Calculated properties

formula & case & method & remark & result \\
\hline
amorphous In-Zn oxide (In:Zn = 1:3) & Zn atom (neighbours O at 1.90, 1.95, 2.03 and 2.13 Å; nearest metal Zn at 2.71 Å; 2.55 Å from the defect) at interstitial H (charge +1; as a hydroxyl; nearest metals Zn at 2.5 Å, Zn at 2.5 Å, Zn at 2.6 Å, Zn at 2.6 Å and Zn at 2.6 Å) & LAK on r²SCAN geometries & such values missed their lab check; a learned potential made the glass; includes a lasting rearrangement of the glass & ⁶⁷Zn quadrupolar coupling constant C_Q -27.5 MHz; asymmetry parameter η of the electric field gradient tensor 0.87 \\
aluminum nitride AlN & O-for-N substitution, relaxed off-site O configuration, -1 charge state & DFT-HSE06 & - & smallest eigenvalue of the on-site force-constant matrix of O 6.6 eV/Å²; intermediate principal value of the onsite force-constant tensor Φ_ii of the oxygen atom 18.5 eV/Å²; on-site IFC of O (stiffest axis) 29.1 eV/Å² \\